Relaxed structures from a DFT study of B on Si's site at the Si core of the basal 90° Shockley partial in SiC (P63mc)

They can include metastable forms and reference structures, such as a clean host or a free molecule. Learned potentials proposed many of the starting structures, and made any amorphous part.

The defect in the dipole's cell (BC448Si447, charge +2, net moment 1 μB), relaxed in r2SCAN:
896
Lattice="19.5304 -20.1947 -1.4829 17.7455 20.1947 1.5496 0 0 12.3107" pbc="T T T"
C 7.008 -2.979 -0.082
Si 5.329 -2.254 -0.097
C 19.102 -17.968 -0.004
Si 20.903 -17.344 -0.015
C 20.983 -15.451 0.003
C 15.691 -15.419 0.015
Si 17.469 -14.795 0.012
Si 22.778 -14.828 0.004
C 17.5 -12.905 0.025
C 22.815 -12.922 0.025
Si 15.739 -12.272 0.028
Si 21.043 -12.286 0.026
Si 26.389 -12.319 0.045
C 10.43 -10.416 0.03
C 15.736 -10.396 0.039
C 21.053 -10.39 0.039
C 26.399 -10.399 0.048
Si 13.964 -9.775 0.04
Si 19.274 -9.759 0.042
Si 24.619 -9.753 0.044
C 8.647 -7.953 0.007
Si 10.42 -7.355 0.04
C 31.808 -5.311 0.043
Si 6.932 -4.852 -0.03
Si 28.188 -4.601 0.047
C 33.732 -2.81 0.025
C 28.185 -2.64 0.04
Si 31.974 -2.152 0.027
C 26.112 -0.194 0.048
C 13.941 -7.899 0.053
C 19.252 -7.862 0.055
C 24.616 -7.833 0.051
C 29.973 -7.828 0.053
Si 15.696 -7.257 0.058
Si 21.023 -7.232 0.055
Si 26.399 -7.188 0.053
C 10.411 -5.508 0.062
C 15.645 -5.374 0.077
C 20.972 -5.338 0.066
C 26.388 -5.261 0.057
Si 12.138 -4.818 0.081
Si 17.392 -4.728 0.075
Si 22.74 -4.697 0.065
C 12.083 -2.933 0.125
C 17.281 -2.835 0.09
C 22.635 -2.798 0.075
Si 15.482 -2.219 0.108
Si 20.802 -2.192 0.079
Si 26.296 -2.095 0.057
C 15.261 -0.334 0.134
C 20.608 -0.306 0.089
Si 18.782 0.324 0.096
Si 10.318 -2.408 0.154
Si 13.43 0.279 0.187
C 9.896 -0.574 0.451
C 8.307 -0.559 1.103
Si 7.888 -2.392 1.443
C 2.919 -0.318 1.432
C 29.559 -0.133 1.383
Si 4.754 0.292 1.377
C 4.934 2.183 1.44
Si 6.777 2.766 1.442
Si 18.249 -17.328 1.537
C 23.656 -15.472 1.539
C 18.328 -15.439 1.548
Si 20.113 -14.81 1.546
Si 7.766 -7.349 1.539
C 7.778 -5.495 1.523
C 4.43 -2.875 1.455
Si 2.706 -2.213 1.464
Si 29.208 -2.048 1.53
Si 36.686 0.335 1.54
Si 31.446 0.414 1.532
Si 28.201 2.992 1.549
C 6.82 4.675 1.496
Si 10.43 10.433 1.543
C 15.797 12.313 1.536
C 21.098 12.284 1.537
Si 17.582 12.933 1.533
Si 22.87 12.888 1.537
Si 12.24 12.973 1.535
C 17.638 14.827 1.517
C 22.905 14.764 1.516
Si 14.097 15.484 1.521
Si 19.431 15.453 1.509
C 19.546 17.35 1.482
Si 17.803 17.996 1.491
Si 14.841 -14.767 1.556
C 14.858 -12.891 1.566
C 20.151 -12.912 1.562
C 25.488 -12.947 1.577
Si 13.095 -12.266 1.567
Si 18.385 -12.279 1.566
Si 23.713 -12.298 1.568
C 13.088 -10.404 1.576
C 18.389 -10.392 1.578
C 23.725 -10.39 1.58
Si 11.314 -9.804 1.572
Si 16.615 -9.762 1.581
Si 21.944 -9.756 1.58
Si 27.292 -9.754 1.589
C 11.302 -7.945 1.579
C 16.589 -7.874 1.594
C 21.931 -7.849 1.591
C 27.297 -7.822 1.591
Si 13.053 -7.296 1.593
Si 18.352 -7.242 1.596
Si 23.709 -7.213 1.591
Si 29.081 -7.183 1.592
C 13.019 -5.424 1.616
C 18.297 -5.354 1.61
C 23.674 -5.306 1.598
C 29.096 -5.246 1.585
Si 9.541 -4.917 1.602
Si 14.752 -4.751 1.62
Si 20.054 -4.716 1.606
Si 30.921 -4.661 1.58
Si 25.455 -4.647 1.594
C 14.652 -2.859 1.646
C 19.941 -2.822 1.615
C 25.386 -2.728 1.597
C 30.991 -2.745 1.566
Si 18.128 -2.203 1.627
Si 23.518 -2.165 1.605
Si 34.669 -2.186 1.56
C 17.933 -0.317 1.635
C 23.321 -0.275 1.608
C 34.883 -0.29 1.551
Si 21.461 0.343 1.613
C 10.511 2.085 1.646
C 15.946 2.202 1.633
C 21.271 2.229 1.605
C 31.594 2.288 1.561
C 26.457 2.379 1.599
Si 12.306 2.769 1.64
Si 17.706 2.839 1.616
Si 23.001 2.881 1.599
Si 33.376 2.895 1.557
C 12.239 4.672 1.598
C 17.621 4.726 1.594
C 22.933 4.758 1.585
C 28.192 4.841 1.559
Si 8.627 5.284 1.56
Si 14.022 5.331 1.594
Si 19.382 5.367 1.587
Si 24.67 5.433 1.58
Si 29.953 5.455 1.568
C 8.637 7.218 1.554
C 13.994 7.24 1.573
C 19.343 7.258 1.572
C 24.648 7.297 1.573
C 29.955 7.318 1.577
Si 12.205 7.863 1.566
Si 17.559 7.881 1.57
Si 22.871 7.896 1.571
Si 28.184 7.927 1.575
C 12.207 9.779 1.551
C 17.551 9.772 1.555
C 22.858 9.765 1.559
Si 15.776 10.409 1.551
Si 21.089 10.398 1.554
Si 26.398 10.382 1.567
C 9.556 -3.088 1.665
Si 12.867 -2.26 1.673
Si 16.111 0.31 1.661
Si 26.637 0.561 1.687
C 12.58 -0.377 1.753
Si 10.705 0.185 1.889
Si 7.49 0.206 2.751
C 5.614 -0.36 2.886
Si 6.933 -4.852 3.047
C 7.008 -2.979 2.996
Si 5.329 -2.254 2.981
Si 2.066 0.322 2.984
Si 28.941 0.586 2.966
C 7.684 2.104 2.971
C 2.236 2.213 3.002
Si 4.054 2.825 2.988
Si 5.931 5.33 3.037
Si 22.067 15.423 3.046
C 16.889 17.364 3.037
C 19.093 -17.969 3.075
Si 20.899 -17.345 3.064
C 20.981 -15.451 3.081
C 15.689 -15.421 3.092
Si 17.466 -14.796 3.09
Si 22.776 -14.828 3.082
C 17.499 -12.906 3.102
C 22.814 -12.922 3.103
Si 15.739 -12.27 3.106
Si 21.043 -12.287 3.103
Si 26.389 -12.319 3.122
C 10.428 -10.418 3.108
C 15.736 -10.394 3.117
C 21.052 -10.391 3.116
C 26.399 -10.399 3.125
Si 13.964 -9.776 3.118
Si 19.273 -9.759 3.119
Si 24.62 -9.752 3.121
C 8.647 -7.953 3.084
C 13.941 -7.9 3.131
C 19.252 -7.862 3.132
C 24.616 -7.832 3.129
C 29.972 -7.828 3.132
Si 10.419 -7.355 3.117
Si 15.696 -7.257 3.136
Si 21.023 -7.232 3.132
Si 26.4 -7.186 3.129
C 10.412 -5.508 3.139
C 20.972 -5.338 3.141
C 26.387 -5.256 3.131
C 31.807 -5.313 3.12
Si 22.74 -4.697 3.137
Si 28.185 -4.591 3.116
C 22.636 -2.797 3.139
C 33.725 -2.808 3.101
C 28.184 -2.6 3.097
Si 20.801 -2.191 3.149
Si 31.961 -2.156 3.101
Si 26.263 -2.1 3.149
C 20.608 -0.304 3.147
C 32.224 -0.262 3.073
Si 34.037 0.355 3.081
C 34.204 2.243 3.093
C 23.887 2.262 3.143
C 29.014 2.405 3.106
Si 9.545 2.691 3.138
Si 20.364 2.853 3.142
Si 25.582 2.979 3.14
Si 30.787 2.963 3.102
C 9.529 4.625 3.116
C 14.939 4.71 3.137
C 20.284 4.737 3.127
C 25.557 4.828 3.119
C 30.815 4.823 3.106
Si 11.322 5.295 3.128
Si 16.711 5.354 3.129
Si 22.034 5.384 3.122
Si 27.31 5.464 3.103
C 11.312 7.22 3.107
C 16.674 7.253 3.112
C 22.001 7.266 3.111
C 27.301 7.32 3.109
Si 9.531 7.861 3.093
Si 14.885 7.873 3.109
Si 20.221 7.886 3.109
Si 25.524 7.913 3.111
C 9.537 9.787 3.082
C 14.882 9.774 3.093
C 20.208 9.768 3.095
C 25.513 9.77 3.106
Si 13.105 10.416 3.088
Si 18.437 10.405 3.091
Si 23.738 10.387 3.097
C 13.124 12.331 3.076
C 18.455 12.301 3.075
C 23.739 12.258 3.081
Si 14.918 12.944 3.074
Si 20.232 12.92 3.072
C 14.971 14.843 3.062
C 20.284 14.809 3.053
Si 16.776 15.465 3.055
C 15.645 -5.374 3.154
Si 12.138 -4.818 3.159
Si 17.392 -4.728 3.152
C 12.083 -2.933 3.203
C 17.281 -2.835 3.166
Si 10.319 -2.407 3.232
Si 15.482 -2.219 3.185
C 15.261 -0.334 3.209
C 25.956 -0.217 3.232
Si 18.782 0.324 3.164
Si 24.088 0.386 3.174
C 13.25 2.171 3.189
C 18.618 2.215 3.154
Si 15.022 2.819 3.168
Si 13.43 0.279 3.264
C 9.896 -0.574 3.529
C 8.307 -0.559 4.18
C 4.431 -2.875 4.533
Si 7.888 -2.392 4.521
Si 2.707 -2.213 4.543
C 2.922 -0.318 4.511
C 29.622 -0.204 4.516
Si 4.755 0.292 4.455
C 4.935 2.183 4.518
Si 6.777 2.766 4.52
Si 18.24 -17.33 4.617
C 23.655 -15.473 4.616
C 18.324 -15.44 4.627
Si 14.837 -14.769 4.633
Si 20.11 -14.811 4.624
C 14.858 -12.891 4.643
C 20.15 -12.913 4.639
Si 13.094 -12.267 4.646
Si 18.385 -12.28 4.643
Si 23.713 -12.298 4.646
Si 7.766 -7.35 4.617
C 7.778 -5.495 4.601
C 30.986 -2.761 4.645
Si 34.651 -2.184 4.641
Si 29.203 -2.075 4.623
C 34.839 -0.287 4.636
Si 36.666 0.336 4.621
Si 31.413 0.398 4.601
C 31.587 2.28 4.632
Si 33.366 2.891 4.632
Si 28.169 3.043 4.647
C 6.82 4.675 4.574
C 28.184 4.875 4.644
Si 8.627 5.285 4.638
Si 29.954 5.463 4.647
C 8.637 7.218 4.631
C 19.343 7.258 4.649
Si 12.205 7.863 4.644
Si 17.559 7.881 4.648
Si 22.872 7.896 4.648
C 12.207 9.779 4.629
C 17.551 9.772 4.633
C 22.858 9.765 4.637
Si 10.43 10.433 4.622
Si 15.776 10.409 4.63
Si 21.089 10.398 4.632
Si 26.397 10.381 4.645
C 15.796 12.313 4.616
C 21.098 12.284 4.615
Si 17.582 12.933 4.612
Si 22.87 12.888 4.615
Si 12.24 12.972 4.613
C 17.638 14.827 4.597
C 22.905 14.763 4.593
Si 14.095 15.484 4.598
Si 19.431 15.453 4.588
C 19.545 17.351 4.562
Si 17.803 17.996 4.572
C 17.993 19.893 4.562
C 25.488 -12.947 4.654
C 13.088 -10.405 4.655
C 18.389 -10.393 4.656
C 23.725 -10.391 4.657
Si 11.313 -9.806 4.65
Si 16.615 -9.762 4.659
Si 21.942 -9.757 4.658
Si 27.291 -9.754 4.667
C 11.302 -7.946 4.657
C 16.589 -7.873 4.672
C 21.928 -7.851 4.669
C 27.294 -7.821 4.668
Si 13.053 -7.296 4.671
Si 18.352 -7.242 4.673
Si 23.705 -7.216 4.669
Si 29.077 -7.18 4.668
C 13.019 -5.424 4.694
C 18.297 -5.354 4.687
C 23.666 -5.312 4.675
C 29.088 -5.238 4.662
Si 9.541 -4.917 4.68
Si 14.752 -4.751 4.698
Si 20.055 -4.715 4.683
Si 25.444 -4.661 4.671
Si 30.92 -4.666 4.659
C 9.556 -3.088 4.743
C 14.654 -2.859 4.724
C 19.941 -2.82 4.688
C 25.357 -2.753 4.673
Si 18.128 -2.202 4.702
Si 23.491 -2.171 4.681
C 17.931 -0.316 4.707
C 23.239 -0.285 4.686
Si 16.111 0.31 4.735
Si 21.419 0.342 4.689
C 10.512 2.085 4.723
C 15.945 2.202 4.709
C 21.26 2.229 4.684
C 26.436 2.399 4.679
Si 12.306 2.769 4.717
Si 17.704 2.839 4.692
Si 22.989 2.885 4.677
C 12.239 4.672 4.675
C 17.62 4.726 4.671
C 22.93 4.76 4.664
Si 14.022 5.331 4.671
Si 19.381 5.367 4.664
Si 24.669 5.432 4.659
C 13.994 7.24 4.651
C 24.65 7.296 4.653
C 29.957 7.323 4.654
Si 28.183 7.923 4.653
Si 12.868 -2.26 4.75
C 12.581 -0.377 4.831
Si 26.633 0.562 4.852
Si 10.706 0.185 4.966
Si 7.49 0.206 5.829
C 5.615 -0.361 5.964
Si 28.765 0.57 5.978
C 7.685 2.104 6.048
Si 20.898 -17.345 6.14
Si 6.933 -4.852 6.125
C 7.008 -2.98 6.073
Si 5.33 -2.254 6.059
Si 2.064 0.321 6.059
C 2.234 2.212 6.079
Si 4.054 2.825 6.066
Si 5.93 5.33 6.114
C 14.966 14.847 6.142
C 20.285 14.808 6.131
Si 22.067 15.422 6.124
Si 16.772 15.468 6.134
C 16.877 17.368 6.116
C 19.092 -17.969 6.151
C 20.98 -15.452 6.158
C 15.684 -15.422 6.171
Si 17.463 -14.798 6.168
Si 22.776 -14.828 6.159
C 17.499 -12.907 6.18
C 22.814 -12.923 6.18
Si 15.739 -12.271 6.184
Si 21.042 -12.287 6.181
Si 26.389 -12.319 6.2
C 10.429 -10.419 6.187
C 15.736 -10.394 6.195
C 21.052 -10.391 6.194
C 26.398 -10.398 6.203
Si 13.964 -9.776 6.196
Si 19.273 -9.76 6.197
Si 24.618 -9.754 6.199
C 8.648 -7.953 6.162
C 13.941 -7.899 6.208
C 19.25 -7.863 6.21
C 24.613 -7.834 6.206
C 29.969 -7.822 6.21
Si 10.42 -7.356 6.195
Si 15.697 -7.257 6.214
Si 21.021 -7.234 6.209
Si 26.396 -7.19 6.207
C 10.412 -5.508 6.217
C 15.646 -5.373 6.232
C 20.969 -5.339 6.219
C 26.377 -5.264 6.21
C 31.799 -5.307 6.204
Si 12.138 -4.818 6.236
Si 17.393 -4.727 6.23
Si 22.736 -4.701 6.216
Si 28.169 -4.592 6.196
C 17.283 -2.833 6.244
C 22.624 -2.802 6.22
C 33.703 -2.799 6.183
C 28.145 -2.608 6.178
Si 20.791 -2.189 6.228
Si 31.929 -2.15 6.188
Si 26.209 -2.12 6.22
C 20.578 -0.304 6.228
C 32.138 -0.252 6.186
Si 18.768 0.324 6.242
Si 23.982 0.374 6.246
Si 33.994 0.36 6.178
C 18.611 2.215 6.232
C 34.188 2.243 6.174
C 23.871 2.261 6.223
C 29.013 2.396 6.161
Si 9.546 2.691 6.215
Si 15.023 2.818 6.246
Si 20.356 2.855 6.221
Si 25.571 2.977 6.203
Si 30.77 2.958 6.168
C 9.529 4.625 6.194
C 14.94 4.71 6.215
C 20.281 4.738 6.205
C 25.554 4.825 6.207
C 30.813 4.821 6.181
Si 11.322 5.295 6.206
Si 16.712 5.354 6.207
Si 22.031 5.387 6.2
Si 27.308 5.466 6.193
C 11.312 7.22 6.185
C 16.674 7.253 6.189
C 22 7.268 6.189
C 27.299 7.32 6.194
Si 9.531 7.862 6.171
Si 14.885 7.873 6.187
Si 20.22 7.886 6.186
Si 25.523 7.914 6.191
C 9.537 9.787 6.16
C 14.882 9.775 6.171
C 20.208 9.768 6.173
C 25.513 9.77 6.184
Si 13.104 10.417 6.167
Si 18.437 10.405 6.169
Si 23.738 10.387 6.175
C 13.122 12.334 6.156
C 18.455 12.301 6.154
C 23.739 12.258 6.158
Si 14.917 12.947 6.153
Si 20.233 12.92 6.15
C 12.084 -2.933 6.28
Si 10.319 -2.408 6.31
Si 15.483 -2.218 6.263
C 15.264 -0.333 6.287
C 25.778 -0.253 6.274
Si 13.431 0.279 6.341
C 13.25 2.171 6.267
C 9.897 -0.574 6.606
C 8.308 -0.559 7.258
Si 4.755 0.292 7.532
C 4.431 -2.875 7.61
Si 7.888 -2.392 7.598
Si 2.707 -2.213 7.619
C 2.922 -0.318 7.586
C 4.935 2.183 7.595
Si 6.777 2.766 7.597
C 19.543 17.351 7.639
Si 17.799 17.997 7.649
C 17.987 19.893 7.635
Si 18.241 -17.33 7.692
C 23.655 -15.472 7.693
C 18.324 -15.44 7.704
Si 14.838 -14.767 7.713
Si 20.111 -14.811 7.701
C 14.858 -12.891 7.721
C 20.15 -12.913 7.717
C 25.488 -12.947 7.732
Si 13.094 -12.269 7.723
Si 18.385 -12.28 7.721
Si 23.713 -12.298 7.723
C 13.088 -10.406 7.731
C 18.389 -10.393 7.734
C 23.724 -10.391 7.735
Si 11.314 -9.805 7.728
Si 16.614 -9.762 7.737
Si 21.942 -9.758 7.735
Si 27.29 -9.753 7.745
C 11.302 -7.946 7.735
C 21.926 -7.853 7.746
C 27.293 -7.821 7.747
Si 7.766 -7.35 7.695
Si 13.054 -7.296 7.749
Si 23.703 -7.219 7.747
Si 29.074 -7.176 7.748
C 7.778 -5.495 7.678
C 29.077 -5.229 7.744
Si 30.901 -4.649 7.737
C 30.94 -2.724 7.727
Si 34.649 -2.183 7.715
Si 29.118 -2.059 7.734
C 34.841 -0.287 7.705
C 29.266 -0.154 7.723
Si 36.665 0.336 7.693
Si 31.304 0.436 7.714
C 26.458 2.338 7.748
C 31.559 2.292 7.716
Si 33.354 2.891 7.713
Si 28.2 2.996 7.729
C 6.82 4.675 7.651
C 17.62 4.726 7.75
C 22.925 4.763 7.742
C 28.183 4.841 7.728
Si 8.627 5.284 7.715
Si 14.022 5.331 7.749
Si 19.381 5.367 7.743
Si 24.664 5.436 7.738
Si 29.953 5.451 7.727
C 8.636 7.218 7.709
C 13.994 7.24 7.728
C 19.343 7.258 7.728
C 24.647 7.299 7.73
C 29.955 7.315 7.733
Si 12.205 7.863 7.722
Si 17.559 7.881 7.726
Si 22.87 7.897 7.727
Si 28.183 7.921 7.734
C 12.206 9.78 7.707
C 17.551 9.773 7.711
C 22.858 9.765 7.715
Si 10.429 10.435 7.699
Si 15.775 10.409 7.708
Si 21.089 10.398 7.709
Si 26.398 10.381 7.723
C 15.797 12.314 7.694
C 21.099 12.284 7.692
Si 17.582 12.934 7.69
Si 22.871 12.888 7.693
Si 12.237 12.976 7.694
C 17.637 14.828 7.674
C 22.906 14.763 7.671
Si 14.087 15.49 7.678
Si 19.43 15.453 7.666
C 16.589 -7.874 7.75
Si 18.352 -7.242 7.751
C 13.02 -5.423 7.771
C 18.297 -5.353 7.765
C 23.662 -5.316 7.755
Si 9.541 -4.917 7.757
Si 14.753 -4.751 7.775
Si 20.055 -4.715 7.762
Si 25.439 -4.668 7.753
C 9.556 -3.088 7.82
C 14.655 -2.858 7.802
C 19.942 -2.819 7.772
C 25.342 -2.766 7.758
Si 12.868 -2.259 7.828
Si 18.128 -2.201 7.783
Si 23.473 -2.17 7.764
C 17.932 -0.315 7.793
C 23.174 -0.286 7.77
Si 16.111 0.31 7.817
Si 21.39 0.338 7.773
Si 26.392 0.527 7.779
C 10.512 2.085 7.801
C 15.944 2.202 7.789
C 21.25 2.23 7.762
Si 12.306 2.769 7.795
Si 17.704 2.838 7.772
Si 22.979 2.888 7.756
C 12.24 4.672 7.753
C 12.582 -0.377 7.909
Si 10.706 0.186 8.044
Si 7.49 0.206 8.906
C 5.615 -0.361 9.041
Si 5.329 -2.254 9.136
Si 2.065 0.321 9.134
C 7.685 2.104 9.126
Si 4.054 2.825 9.142
C 19.095 -17.968 9.226
Si 20.9 -17.345 9.216
C 20.981 -15.451 9.236
C 15.691 -15.42 9.25
Si 17.467 -14.795 9.247
Si 22.777 -14.828 9.236
C 8.648 -7.953 9.24
Si 6.933 -4.852 9.202
C 7.008 -2.979 9.151
C 32.143 -0.252 9.235
Si 33.998 0.36 9.236
C 2.235 2.212 9.155
C 34.19 2.243 9.247
Si 5.93 5.33 9.192
Si 9.531 7.862 9.248
C 9.536 9.787 9.237
C 14.882 9.775 9.249
Si 13.104 10.417 9.244
Si 18.438 10.405 9.247
C 13.123 12.333 9.232
C 18.456 12.301 9.231
C 23.739 12.257 9.236
Si 14.916 12.948 9.229
Si 20.233 12.919 9.228
C 14.965 14.849 9.217
C 20.285 14.808 9.208
Si 22.067 15.423 9.202
Si 16.771 15.468 9.21
C 16.875 17.369 9.192
C 17.5 -12.905 9.259
C 22.814 -12.922 9.258
Si 15.738 -12.272 9.262
Si 21.043 -12.287 9.259
Si 26.389 -12.319 9.277
C 10.429 -10.418 9.263
C 15.736 -10.396 9.274
C 21.052 -10.391 9.272
C 26.398 -10.399 9.281
Si 13.964 -9.776 9.273
Si 19.273 -9.759 9.275
Si 24.619 -9.753 9.277
C 13.941 -7.9 9.286
C 19.251 -7.862 9.287
C 24.614 -7.833 9.285
C 29.97 -7.825 9.285
Si 10.42 -7.355 9.272
Si 15.697 -7.257 9.291
Si 21.022 -7.233 9.288
Si 26.397 -7.187 9.287
C 10.412 -5.508 9.294
C 15.646 -5.374 9.31
C 20.97 -5.339 9.299
C 26.38 -5.259 9.292
C 31.799 -5.305 9.272
Si 12.138 -4.817 9.314
Si 17.393 -4.727 9.308
Si 22.737 -4.7 9.299
Si 28.173 -4.585 9.294
C 17.283 -2.834 9.323
C 22.628 -2.799 9.311
C 33.705 -2.798 9.256
C 28.152 -2.59 9.302
Si 15.483 -2.218 9.341
Si 20.794 -2.19 9.315
Si 26.211 -2.116 9.294
Si 31.931 -2.149 9.258
C 20.588 -0.303 9.328
C 25.773 -0.256 9.282
Si 18.773 0.324 9.333
Si 23.988 0.371 9.295
C 13.25 2.171 9.346
C 18.612 2.215 9.314
C 23.874 2.26 9.287
C 29.022 2.406 9.28
Si 9.546 2.691 9.293
Si 15.023 2.818 9.325
Si 20.358 2.854 9.302
Si 25.575 2.975 9.296
Si 30.775 2.962 9.27
C 9.529 4.625 9.272
C 14.939 4.71 9.293
C 20.282 4.737 9.285
C 25.555 4.822 9.269
C 30.816 4.823 9.267
Si 11.322 5.295 9.283
Si 16.711 5.354 9.286
Si 22.031 5.386 9.28
Si 27.313 5.453 9.275
C 11.312 7.22 9.263
C 16.674 7.253 9.267
C 22 7.267 9.267
C 27.302 7.312 9.273
Si 14.885 7.873 9.265
Si 20.22 7.886 9.265
Si 25.525 7.911 9.268
C 20.208 9.768 9.251
C 25.514 9.768 9.262
Si 23.739 10.386 9.252
C 12.084 -2.933 9.358
Si 10.319 -2.408 9.387
C 15.263 -0.333 9.367
Si 13.431 0.279 9.42
Si 28.778 0.588 9.479
C 9.897 -0.574 9.684
C 8.307 -0.559 10.336
Si 4.755 0.292 10.609
C 4.431 -2.875 10.687
Si 7.888 -2.392 10.676
Si 2.707 -2.214 10.696
C 2.922 -0.318 10.662
Si 26.684 0.561 10.677
C 4.935 2.183 10.672
Si 6.777 2.766 10.675
C 6.82 4.675 10.729
C 17.638 14.828 10.75
C 22.906 14.763 10.748
Si 19.431 15.453 10.742
C 19.544 17.351 10.715
Si 17.801 17.997 10.724
C 17.99 19.893 10.707
Si 18.251 -17.328 10.771
C 23.656 -15.472 10.771
C 18.329 -15.438 10.782
Si 14.836 -14.777 10.79
Si 20.114 -14.81 10.779
C 14.854 -12.897 10.799
C 20.152 -12.912 10.795
C 25.488 -12.947 10.81
Si 13.094 -12.267 10.801
Si 18.386 -12.279 10.799
Si 23.713 -12.298 10.801
C 13.088 -10.405 10.809
C 18.389 -10.392 10.811
C 23.725 -10.391 10.813
Si 11.314 -9.804 10.805
Si 16.615 -9.762 10.814
Si 21.943 -9.757 10.813
Si 27.291 -9.754 10.822
C 11.302 -7.945 10.812
C 16.589 -7.874 10.828
C 21.929 -7.85 10.824
C 27.295 -7.822 10.824
Si 7.766 -7.349 10.772
Si 13.054 -7.296 10.826
Si 18.352 -7.242 10.829
Si 23.707 -7.215 10.825
Si 29.079 -7.182 10.823
C 7.778 -5.495 10.756
C 13.019 -5.423 10.849
C 18.297 -5.354 10.843
C 23.668 -5.31 10.834
C 29.093 -5.245 10.819
Si 9.541 -4.917 10.835
Si 20.055 -4.716 10.841
Si 25.447 -4.655 10.837
Si 30.919 -4.66 10.815
C 30.988 -2.75 10.808
C 25.366 -2.744 10.85
Si 23.501 -2.17 10.849
Si 34.656 -2.184 10.789
C 34.851 -0.287 10.77
Si 36.672 0.336 10.764
Si 31.425 0.404 10.819
C 21.265 2.229 10.842
C 31.597 2.284 10.799
C 26.445 2.394 10.815
Si 22.995 2.882 10.832
Si 33.37 2.893 10.794
Si 28.192 3.002 10.822
C 12.239 4.672 10.831
C 17.62 4.726 10.828
C 22.931 4.759 10.819
C 28.191 4.849 10.823
Si 8.627 5.285 10.793
Si 14.022 5.331 10.827
Si 19.381 5.367 10.821
Si 24.671 5.429 10.816
Si 29.953 5.456 10.806
C 8.636 7.218 10.786
C 13.993 7.24 10.806
C 19.343 7.258 10.806
C 24.65 7.294 10.807
C 29.956 7.319 10.812
Si 12.205 7.863 10.8
Si 17.559 7.881 10.804
Si 22.872 7.895 10.804
Si 28.184 7.923 10.811
C 12.206 9.779 10.784
C 17.551 9.773 10.788
C 22.859 9.764 10.793
Si 10.429 10.434 10.776
Si 15.776 10.409 10.785
Si 21.089 10.398 10.787
Si 26.398 10.381 10.8
C 15.797 12.313 10.769
C 21.099 12.283 10.77
Si 17.582 12.933 10.766
Si 22.871 12.888 10.77
Si 12.237 12.977 10.767
Si 14.087 15.49 10.753
Si 14.752 -4.751 10.853
C 9.556 -3.088 10.898
C 14.653 -2.859 10.879
C 19.941 -2.821 10.853
Si 12.867 -2.26 10.906
Si 18.128 -2.202 10.863
Si 29.212 -2.034 10.854
C 17.931 -0.316 10.875
C 23.27 -0.283 10.869
Si 16.111 0.31 10.897
Si 21.435 0.342 10.864
C 10.512 2.085 10.879
C 15.945 2.202 10.867
Si 12.306 2.769 10.873
Si 17.705 2.839 10.851
C 12.581 -0.377 10.987
C 29.619 -0.14 10.972
Si 10.706 0.185 11.122
Si 7.49 0.206 11.984
C 5.614 -0.36 12.119
Si 2.067 0.322 12.211
C 7.684 2.104 12.204
C 2.236 2.213 12.232
Si 4.054 2.825 12.22
C 32.261 -0.261 12.33
Si 34.053 0.355 12.327
B 29.263 0.641 12.32
C 29.02 2.234 12.337
C 34.208 2.243 12.328
Si 30.774 2.937 12.333
C 9.529 4.625 12.349
C 30.805 4.804 12.342
Si 5.931 5.33 12.27
Si 27.31 5.469 12.347
C 11.312 7.22 12.34
C 16.673 7.253 12.345
C 22.001 7.266 12.344
C 27.3 7.323 12.349
Si 9.531 7.862 12.326
Si 14.885 7.874 12.342
Si 20.221 7.885 12.342
Si 25.524 7.914 12.345
C 9.537 9.787 12.315
C 14.882 9.775 12.326
C 20.209 9.767 12.328
C 25.513 9.77 12.339
Si 13.104 10.417 12.321
Si 18.438 10.405 12.324
Si 23.738 10.387 12.33
C 13.122 12.334 12.308
C 18.455 12.301 12.308
C 23.739 12.258 12.314
Si 14.917 12.946 12.305
Si 20.233 12.919 12.305
C 14.967 14.846 12.291
C 20.285 14.808 12.285
Si 22.067 15.423 12.279
Si 16.773 15.467 12.286
C 16.881 17.367 12.267
Si 24.141 0.394 12.376
C 13.25 2.171 12.423
C 18.618 2.215 12.39
C 23.896 2.263 12.37
Si 9.545 2.691 12.371
Si 15.022 2.819 12.402
Si 20.365 2.854 12.379
Si 25.591 2.971 12.356
C 14.939 4.71 12.37
C 20.284 4.737 12.362
C 25.56 4.824 12.356
Si 11.321 5.295 12.361
Si 16.711 5.355 12.363
Si 22.034 5.384 12.357
C 17.993 19.893 13.784
